compound; space group; case; method; linear-elastic shear modulus [GPa]
PtAl2 (platinum dialuminide); Fm-3m; CaF2-type, under pure shear stress on (111) along [1-10]; r2SCAN meta-GGA; 40